{"formula": "LaNi4Zn", "sg": "Cmmm, orthorhombic", "xc": "r2SCAN meta-GGA", "volume per atom [Å³ per atom]": 14.5}
{"formula": "KNa2Sb", "sg": "R3m, rhombohedral", "xc": "WC", "volume per atom [Å³ per atom]": 35.9}